crystal  symmetry  case  theory  V/N [Å³/atom]
In3GaSe3S  P3m1  +1% biaxial strain in the (0001) plane  SevenNet-l3i5+D3(BJ) (machine-learned potential)  28.1